Task: estimate the DD-RSH-CAM result for Ge on Al's site in AlSb in F-43m (remark: this method missed its lab check on levels).
Answer: spectral width of the emission at T = 300 K (h⁺ capture, initial q = 0) 0.22 eV

Q: What does HSE06 give for Sr replacing Si in 4H-SiC (at the 2a Wyckoff position with 4 C nearest neighbours, average distance 1.88 Å)?
A: The spectral width of the emission at T = 300 K (h⁺ capture, initial q = -2) is 0.43 eV.